First-principles data

At the transition-state theory with Eckart tunneling on ωB97M-V//ωB97X-D3(BJ) level, the gas-phase protolysis TaH2Cp2F + HF → TaHCp2F2 + H2 (remark: this method missed its lab check on rates) shows a log10 of the reaction efficiency k/k<sub>coll</sub> at 100 °C in the high-pressure limit of -11.2, a log10 of the reaction efficiency k/k<sub>coll</sub> at 200 °C in the high-pressure limit of -9.7, a log10 of the reaction efficiency k/k<sub>coll</sub> at 300 °C in the high-pressure limit of -8.7 and a log10 of the reaction efficiency k/k<sub>coll</sub> at 400 °C in the high-pressure limit of -8.0.

According to LC-ωPBE-D3(BJ)/SMD//B3LYP-D4, the aqueous cleavage of the Si-O bond of Si(CH<sub>2</sub>SiH<sub>3</sub>)(OH)<sub>2</sub>-OSiH<sub>3</sub> (a cluster model of a low-k film or a silane's monolayer) by water (helped by H<sub>3</sub>PO<sub>4</sub>) (3 added explicit waters, c(etchant) = 1 mol/L, associative path instead of the lowest path located) (remark: this method missed its lab check) has a Gibbs energy of activation at 25 °C taken as the largest increase from the reactants or any preceding minimum of 93.8 kJ mol⁻¹.

According to LDA, La-substituted polar orthorhombic Hf<sub>0.5</sub>Zr<sub>0.5</sub>O<sub>2</sub> with La on 12.5% of cation sites and 3.12% of the O sites vacant to compensate it (film constrained in plane to the (001) net of the polar phase, biaxially strained by +2%, own lowest-energy orientation, alloy modeled by one Hf<sub>14</sub>Zr<sub>14</sub>La<sub>4</sub>O<sub>62</sub> SQS) (remark: not checked against measurements; the best-oriented polar phase is strongly distorted) has a shortest lattice parameter of the pseudocubic cell of 5.010 angstrom, an intermediate axis length of the pseudocubic unit cell of 5.169 angstrom and a length of the longest pseudocubic cell edge of 5.332 angstrom.

According to DD-r²SCAN, a Ga<sub>Zr</sub> center in baddeleyite (zirconia) (spin magnetic moments of 2 and 1 μB in charge states +1 and 0, respectively, metastable in charge state +1) (remark: the same atoms are lower as another defect; such values missed their lab check) has an E<sub>em</sub> for electron capture at q = +1 (vertical, if radiative) of 3.87 eV.

According to HSE06 ΔSCF on r²SCAN+rVV10 geometries, an O atom (in C5H7O2; bonded to C, and to Sn of the surface; one of 2 alike) of reacted acetylacetone (enol) (split into C5H7O2 (on Sn) and H (on O)) on bare rutile SnO2(110) (coverage 0.78 per nm²) (remark: not checked against measurements; other products may be lower) has a ΔBE(O 1s) relative to gas-phase acacH (O bonded to C) of 0.58 eV.

At the PBEsol ΔSCF on r²SCAN+rVV10 geometries level, a Br atom (bonded to Ir of the surface) of adsorbed atomic Br on Ir(111)-(2×2) with 0.25 ML of O in fcc sites (areal coverage of 0.98 per square nanometer) (remark: not checked against measurements) shows a Br 3d5/2 binding energy shift relative to Br bonded to H in gas-phase HBr (work function of the adsorbate-free surface added) of -4.11 eV.

At the r²SCAN on r²SCAN+rVV10 geometries level, a surface O atom (bonded to H and Ga; accepting an H bond from O, donating an H bond to O; 0.1 Å below the adsorbate-free surface's top heavy atom; one of 2 alike) beside the adsorbed product of the step O-H* + ZnEt2 → O-ZnEt* + C2H6 on GaN(0001) with 75% OH and 25% H<sub>2</sub>O on the top-layer Ga sites (areal coverage of 0.95 per square nanometer) (remark: the slab has an unscreened polarization field; the surface is metastable, as it has a lower form; the product may have lower forms) shows a Bader charge on O in the ground state of -1.27 e, an O Bader charge (core-hole state, incl. hole charge) of -0.88 e and a difference between the highest and lowest initial-state O 1s shifts of like atoms of 0.15 eV.

At the PBE0-D3(BJ)//ωB97X-D3(BJ) level, the gas-phase protolysis Mo(CH2CHCH2)4 + HCl → Mo(CH2CHCH2)3Cl + CH3CHCH2 (remark: the same calculation in ωB97M-V missed its lab check on activation energies) shows a TS enthalpy at 298 K relative to separated reactants (singlet pathway, step 2 of 2) of 57.2 kJ mol⁻¹.

At the r²SCAN level, a Zn atom (bonded to 4 O; 3.31 Å from the defect) at an O vacancy with one H 4.8 Å away (charge -1; as H on metal; the missing O was bonded to 1 In and 2 Zn; the metals nearest to the vacant site are In at 1.4 Å, Zn at 2.0 Å, Zn at 2.5 Å, Zn at 3.1 Å and Zn at 3.3 Å) in a-In–Ga–Zn–O with cation ratio In:Ga:Zn = 1:1:2 (remark: such values missed their lab check; a learned potential made the glass; metals trap two of the electrons, and in HSE06 such forms are almost never as stable as charge +1) shows a ⁶⁷Zn quadrupolar coupling constant C_Q of 32.5 MHz and an EFG asymmetry parameter η of 0.78.

According to PBEsol, Zn/Ge co-substituted wurtzite GaN with cation-site fractions of 8.33% Zn and 8.33% Ge (fully relaxed, one Ga<sub>40</sub>Zn<sub>4</sub>Ge<sub>4</sub>N<sub>48</sub> SQS, lowest unconstrained polarization switching pathway found for 48 f.u.) (remark: not checked against measurements) has a ferroelectric switching energy barrier of 106.7 meV per formula unit.

According to r²SCAN+rVV10//rev-vdW-DF2, decomposition of adsorbed CNH<sub>2</sub> to adsorbed NH<sub>2</sub> and adsorbed atomic carbon on Si/Ti-terminated Ti<sub>5</sub>Si<sub>3</sub>(0001) (remark: not checked against measurements; run without spin, with rev-vdW-DF2's change with spin added; the program warned about an electronic state; an adsorbed atom has sunk below the surface) has a ΔE<sub>rxn</sub> (species adsorbed separately) of -3.36 eV.

According to RPBE on rescaled r²SCAN geometries, one additional B atom incorporated in an amorphous Al<sub>60</sub>Ti<sub>40</sub> matrix (zero-point energy omitted, average of the model structures) (remark: not checked against measurements; a learned potential made the glass) has an E<sub>perm</sub> per atom vs. α-rhombohedral B of 1.06 eV.

At the r²SCAN level, an H atom (neighbours Ga at 1.54 Å (which has 3 O); nearest O at 2.33 and 2.42 Å) at an O vacancy with one H 2.8 Å away (charge -1; as H on metal; the missing O was bonded to 3 Ga; the metals nearest to the vacant site are Ga at 1.5 Å, Ga at 1.6 Å, Ga at 2.3 Å, Ga at 2.9 Å and Ga at 3.1 Å) in amorphous ternary oxide containing gallium and zinc in a mole ratio of 5 to 1 (remark: such values missed their lab check, which had only other elements; a learned potential made the glass; metals trap two of the electrons) shows a ²H quadrupole coupling constant C_Q of 0.081 MHz and an EFG asymmetry parameter η of 0.04.

According to r²SCAN molecular dynamics, the recoil ejection of GeHSiCl3 from the surface of Si0.5Ge0.5(100)-(2×1), with one H on each dimer atom, then modified (added HCl: 3.3 per nm²) (kick along the outward normal to the group GeHSiCl3 as a whole, which has 1 Ge-Ge and 1 Ge-Si bonds to the surface and whose Ge lies 3.46 Å below the highest atom, 1.22 nm² cell at 0 K, one trajectory after a recoil of 9.963 eV) has a sphere-integrated magnetic moment on the GeHSiCl<sub>3</sub> fragment after 178.99 fs of 0.07 Bohr magnetons.

According to r²SCAN, a Zn atom (bonded to 4 O; 3.81 Å from the defect) at an O vacancy holding one H (charge -1; as H on metal; the missing O was bonded to 4 Zn; nearest metals Zn at 1.6 Å, Zn at 1.7 Å, Zn at 1.7 Å, Zn at 2.2 Å and Zn at 3.5 Å) in amorphous ternary oxide containing gallium and zinc in a mole ratio of 1 to 5 (remark: not checked against measurements; a learned potential made the glass; metals trap two of the electrons, and in HSE06 such forms are almost never as stable as charge +1; without the cell's charged background, about 0.2 eV higher per unit of positive charge; with the core hole its sign may differ) has a Zn 1s BE shift (initial state only) vs. mean Zn BE of the defect-free film of 0.28 eV and an initial-state Zn 1s core-level binding energy shift relative to the same atom in the defect-free structure of -0.01 eV.

According to HSE06 ΔSCF on r²SCAN geometries, the nearest metal to an H on metal at an O vacancy holding one H (charge -1; with two electrons trapped on metals) in non-crystalline InGaZnO<sub>4</sub> formed by cooling at 3 kelvin per picosecond (remark: not checked against measurements; a learned potential made the glass; some sites may ionize in a larger cell; some sites include a lasting rearrangement of the glass; most sites are probably less stable than at charge +1) has a 1-sigma scatter of the Zn 2p core-electron binding energy shift (ΔCEBE) across 14 sites where the atom concerned is zinc of 0.20 eV.

At the PBEsol level, randomly placed V atoms on Ni sites in NiSi [Pnma] (12.0 per 100 lattice sites, or 24% of the Ni sites, begun with parallel moments) (remark: a cell changed shape, which a film might not allow) shows an approx. Ni share of PDOS(E<sub>F</sub>) of 46 %, an approx. Si share of PDOS(E<sub>F</sub>) of 12 % and an approx. V share of PDOS(E<sub>F</sub>) of 43 %.

According to HSE06 on r²SCAN geometries, an H atom (neighbours Zn at 1.66 Å (which has 3 O), Zn at 1.69 Å (4 O); nearest O at 2.54 and 2.79 Å) at interstitial H (charge -1; as H on metal; nearest metals Zn at 1.7 Å, Zn at 1.7 Å, Zn at 2.6 Å, Zn at 2.7 Å and Zn at 3.0 Å) in amorphous In-Ga-Zn oxide (In:Ga:Zn = 2:1:3) (remark: such values missed their lab check, which had only other elements; a learned potential made the glass; usually not the lowest form at this charge; includes a lasting rearrangement of the glass) has a ²H quadrupole coupling constant C_Q of 0.058 MHz and an EFG asymmetry parameter η of 0.59.

At the r²SCAN-D4/SMD//B3LYP-D4 level, Ge–Si oxidation by ClO⁻(aq) in SiGe modeled as the Ge(SiH<sub>3</sub>)<sub>2</sub>(OH)-SiH<sub>3</sub> cluster (stepwise oxidation mechanism, 3 additional explicit waters, etchant concentration 1 mol/L) (remark: this method missed its lab check) shows a Gibbs free energy of the reactant complex relative to the separated reactants at 25 °C of 15.2 kJ mol⁻¹, a ΔG<sub>TS1</sub> relative to the sum of the isolated reactants (Si–O bond making, T = 25 °C) of 33.9 kJ mol⁻¹, a ΔG(INT) vs. separated reactants (bond intact, 25 °C) of 17.2 kJ mol⁻¹, a Gibbs energy of the second transition state relative to the separated reactants (Ge-O forms, Ge-Si breaks and O-Cl breaks, 25 °C) of 12.1 kJ/mol and a free energy of the product complex with respect to the isolated reactants at 25 °C of -395.4 kJ mol⁻¹.

At the LAK on r²SCAN geometries level, an O atom (bonded to 2 Ga and 1 Zn; 2.99 Å from the defect) at an O vacancy with one H 2.9 Å away (charge -1; as H on metal; the missing O was bonded to 1 In, 1 Ga and 2 Zn; the metals nearest to the vacant site are Ga at 1.7 Å, In at 1.9 Å, Zn at 2.2 Å, Zn at 2.3 Å and In at 3.6 Å) in amorphous In-Ga-Zn oxide (In:Ga:Zn = 3:2:1) (remark: such values missed their lab check; a learned potential made the glass; it may ionize in a larger cell; metals trap two of the electrons, and in HSE06 such forms are almost never as stable as charge +1) shows an oxygen-17 quadrupolar coupling C_Q of 5.81 MHz.

According to HSE06-D3(BJ)//r²SCAN+rVV10 with a ωB97M-V cluster correction, the etch step (*Ge)2(*GeH)GeCl + HF(g) → (*Ge)2GeClF + *GeH2 (HF breaking the Ge-Ge dimer bond) on Ge(100)-2×1 with the dangling bond of every dimer atom saturated by one H (supercell cross-section 1.28 nm²) (remark: not checked against measurements) has an adsorption energy E<sub>ads</sub> before reaction (negative = exothermic) of -0.32 eV and a product energy relative to the separated reactants of -0.48 eV.

At the HSE06 level, a near-interface V_Ga at SiO<sub>2</sub>/GaN(1-100) (4.3 Å into the GaN from interface 2, site bonded to 4 N) (remark: one site in one model) shows a M<sub>tot</sub> (spin) for charge state -2 of 1 Bohr magnetons, a shortest distance between N atoms on opposite sides of the vacancy, charge state -2 of 3.48 angstrom and a largest Hirshfeld-projected spin on any one atom, an N atom, charge state -2 of 0.75 Bohr magnetons.

According to r²SCAN, an Ag atom dissolved interstitially in amorphous W<sub>39</sub>Si<sub>23</sub>N<sub>38</sub> (optimized from starting points in the largest free-volume pockets, avg. over sites) (remark: a learned potential made the glass) has an electrons lost by Ag at the lowest-barrier hop's transition state (Bader analysis) of 0.20 e, a volume of the Bader basin of Ag at the easiest hop's saddle of 16.9 Å3, a magnetic moment of Ag at the saddle point of the jump with the lowest migration barrier of 0 Bohr magnetons and a NN distance of Ag (saddle point, lowest-barrier hop) of 2.23 angstrom.

At the HISS level, oxygen vacancy in amorphous indium–magnesium oxide (In:Mg atomic ratio 5:1) (remark: a learned potential made the glass; not checked against measurements; leaves out sites that trap nothing; some of its traps are shallow in r2SCAN, and may ionise in a larger cell) shows a standard deviation of the (+2/0) charge transition level over sites of 0.44 eV, a σ of ε(+2/0) over sites, after any downhill hop at each charge of 0.38 eV and a std. dev. over sites of the (+2/0) charge-state transition level, both charges at a fixed site of 0.35 eV.